Calculated properties

DFT-HSE06 predicts that BiBaS₂F(100) (P4/nmm, #129) (10.3 Å thick film) has a mean distance to the nearest neighbour of 2.571 Å, a distance between the film's outermost nuclei of 8.995 Å and a shortest distance between two atoms of 2.383 Å.